First-principles data

Crystal & Space group & Method & Result \\
\hline
La2Rh4ZnP3 & P-4m2 & DFT-r2SCAN & mean Bader charge (La) 1.59 e; mean Bader charge (Rh) -0.48 e; mean Bader charge (Zn) 0.32 e; mean Bader charge (P) -0.52 e \\
Ca$_4$Ni$_3$C$_4$N & #12 & DFT-r2SCAN & volume 15 Å³/atom \\
Sr$_2$EuReO$_6$ & #14 & DFT-HSE06 & calculated band gap 0.6 eV \\
Ca3Mg11 & Immm & DFT-r2SCAN & states at the Fermi level per eV per atom of its element (Ca 3d) 0.82 \\
Y3Cu4Si2 & C2/m & DFT-r2SCAN & interband ε2 (3 eV) 6.4; interband ε2 (5 eV) 8.7 \\
BaScPuO$_6$ & #163 & r2SCAN shifted to the HSE06 gap & onset of direct absorption at 1 per μm 3.24 eV; calculated onset above band gap 0.11 eV; onset of direct absorption at 10 per μm 3.61 eV; direct absorption at 589 nm 0.00 per μm; efficiency of an ideal solar cell 0.5 μm thick by direct absorption 2.5 % \\
CrO & Cccm & r2SCAN+U & bulk over shear modulus 3.88; longitudinal sound speed 6.49 km/s; transverse sound speed 2.84 km/s; mean sound speed 3.21 km/s; Debye temperature 420 K; minimum lattice thermal conductivity 1.3 W/(m K) \\
C26H36N2O2 & P-1 & r2SCAN+rVV10 & electron mass (at 11° from [110]) 4.0 m_e; electron mass (at 22° from the normal to the bc plane) 7.0 m_e; electron mass (at 4° from the normal to the ab plane) 38 m_e \\